Computed values

rhombohedral C5N4 (space group R3c, No. 161), at a pressure of 3 GPa | GLLB-SC (remark: doubtful) | hole mass (harmonic mean over directions): 2.602 m_e
NaLiCoS2 (space group Cm) | r²SCAN+rVV10 | hole mass (harmonic mean over directions): 1.282 m_e | largest spin moment on one atom: 2.367 μB